- PbBO<sub>3</sub> [R-3, rhombohedral]: DFT-r2SCAN magnetic moment per atom 0.00 μ_B/atom
- Al<sub>3</sub>CuNb<sub>2</sub> [R-3m, rhombohedral], neutral copper vacancy defect: DFT-r2SCAN total magnetic moment difference (cell with one vacancy minus perfect cell) 0.00 Bohr magnetons
- GeNb2O7 [C2]: DFT-r2SCAN compression modulus 113 GPa
- Zn<sub>7</sub>CuGe<sub>8</sub>N<sub>16</sub> [P1, triclinic]: DFT-r2SCAN (remark: the magnetic order is undecided) largest local moment 0.55 Bohr magnetons, saturation magnetization 0.03 T, FM stabilisation energy against the most favourable competing order 0.0 meV per magnetic atom
- Zr<sub>6</sub>Sc<sub>15</sub>CsB<sub>24</sub>Sb<sub>6</sub>N<sub>6</sub> [P-62m, hexagonal]: DFT-r2SCAN magnetic moment per atom 0.00 μ_B/atom
- MgSi<sub>16</sub>As<sub>20</sub> [C2/m, monoclinic]: DFT-HSE06 calculated electronic band gap 0.66 eV
- (113)-oriented Ga<sub>5</sub>CoHf surface [P4/mmm, tetragonal], no spin: DFT-r2SCAN E<sub>surf</sub> 1.16 J/m²
- Ti2Mo2Mn [R-3m]: DFT-r2SCAN magnetic moment per atom 0.00 μ_B/atom
- (210)-oriented Ni<sub>2</sub>CoB surface [Pnma, orthorhombic]: DFT-r2SCAN E<sub>surf</sub> 2.63 J/m²
- ZnGaSbTe [Pmm2]: r²SCAN+rVV10 magnetic moment per atom 0.00 μ_B/atom
- Lu2Ti6O15 [Cmmm]: DFT-HSE06 calculated electronic band gap 2.74 eV
- (0001)-oriented Ta<sub>2</sub>NaN<sub>3</sub> surface [P-3m1, trigonal]: DFT-r2SCAN work function 2.49 eV
- FeV<sub>7</sub>B<sub>8</sub> [Pmm2, orthorhombic]: DFT-r2SCAN E<sub>form</sub> -0.81 eV/atom
- Y2Bi12RuO21(TeO3) [R3]: DFT-r2SCAN volume per atom 17.0 Å³ per atom
- CrMo<sub>4</sub>As<sub>4</sub> [I4/m, tetragonal]: DFT-PBEsol compression modulus 159 GPa
- Hf<sub>16</sub>Y<sub>13</sub>N<sub>30</sub> [P-3m1, trigonal]: DFT-r2SCAN E<sub>form</sub> -1.95 eV/atom
- (100)-oriented Ba<sub>25</sub>Ra<sub>7</sub>O<sub>32</sub> surface [Pm-3m, cubic]: DFT-r2SCAN E<sub>surf</sub> 0.39 J/m²
- (01-18)-oriented Al<sub>2</sub>PdRh surface [R-3m, rhombohedral]: DFT-r2SCAN work function 4.89 eV
- (100)-oriented Sn<sub>14</sub>In<sub>4</sub>Fe<sub>14</sub>Mn<sub>4</sub>Sc<sub>3</sub> surface [Amm2, orthorhombic]: DFT-r2SCAN DFT-r2SCAN adsorption energy of atomic fluorine -0.84 eV
- Nb<sub>4</sub>KrF<sub>22</sub> [P-1, triclinic]: r²SCAN+rVV10 crystal density 3.45 g/cm^3, atomization energy per atom 4.71 eV/atom
- Au<sub>6</sub>W<sub>3</sub>V<sub>9</sub>C<sub>8</sub> [P31m, trigonal]: DFT-r2SCAN calculated electronic band gap 0.00 eV
- K3SbO4 [P2/c], (10-1) surface: r²SCAN+rVV10 E<sub>surf</sub> 0.46 J/m²
- V<sub>8</sub>S<sub>7</sub> [Pm, monoclinic]: DFT-r2SCAN E<sub>form</sub> -1.12 eV/atom
- Zn<sub>7</sub>MgGe<sub>4</sub>O<sub>16</sub> [P2, monoclinic]: DFT-r2SCAN calculated electronic band gap 2.55 eV
- Hf3O3N2 [Cmc21], neutral Hf vacancy, Hf-rich: DFT-r2SCAN E<sub>form</sub> 10.40 eV
- Re<sub>3</sub>LiN<sub>6</sub> [P6<sub>3</sub>/mcm, hexagonal]: DFT-r2SCAN volume per atom 11.1 Å³ per atom
- InMg<sub>11</sub>Se<sub>8</sub>S<sub>4</sub> [P1, triclinic]: HSEsol E<sub>form</sub> -1.35 eV/atom
- (101)-oriented AlCoGe surface [Pnma, orthorhombic], no spin: DFT-r2SCAN work function 4.23 eV
- ScZr3C2NHF [No. 160]: DFT-r2SCAN E<sub>form</sub> -1.63 eV/atom
- W<sub>4</sub>Ti [I4/mmm, tetragonal]: DFT-r2SCAN E<sub>form</sub> -0.04 eV/atom
- Cs<sub>3</sub>SiB<sub>11</sub>H<sub>2</sub> [C2/m, monoclinic]: r²SCAN+rVV10 compression modulus 54 GPa
- OsPd11Au4Sn16 [C2/m]: DFT-r2SCAN E<sub>form</sub> -0.35 eV/atom